Calculated properties

formula  symmetry  theory  result
tetragonal Au4CaCd2  #139  r2SCAN  volume 20.3 Å³/atom
Pb5I2F8  R3m  r2SCAN shifted to the HSE06 gap with spin–orbit coupling  refractive index at long wavelengths 2.17; electronic permittivity 4.73; refractive index at 589 nm 2.28; birefringence at long wavelengths 0.105; birefringence at 589 nm 0.124; Abbe number 15
cubic Ba2NbO6W  #225  r2SCAN+U  net moment 0.00 μB/atom
rhombohedral F6PaTl  #166  r2SCAN  field gradient Vzz (Tl) 6.76 ×10²¹ V/m²; field gradient's asymmetry (Tl) 0.00; field gradient Vzz (Pa) -22.9 ×10²¹ V/m²; field gradient's asymmetry (Pa) 0.00; field gradient Vzz (F) 2.76 ×10²¹ V/m²; field gradient's asymmetry (F) 0.51
K3Ti2Cl9  Cmc21  r2SCAN+U+rVV10  electrons per atom (filled shells, K 3p) 6.0; band centre from the valence band top (filled shells, K 3p) -13.40 eV; electrons per atom (filled shells, Ti 3d) 2.5; electrons per atom (filled shells, Cl 3p) 5.5; band centre from the valence band top (filled shells, Cl 3p) -3.32 eV
monoclinic F8RbTl2  #12  r2SCAN  energy of formation -2.05 eV/atom
monoclinic Br4CrTl  #15  r2SCAN+U+rVV10  calculated least direct gap 1.52 eV; calculated band gap with spin-orbit coupling 1.48 eV
monoclinic thulium trinitrate  #14  r2SCAN+rVV10  electron mass within layers 2.9 m_e; electron density of states mass 3.9 m_e; effective density of conduction states at 300 K 1.9e+20 per cm³; distance to the next conduction band 0.06 eV; hole mass 10 m_e; hole mass within layers 8.0 m_e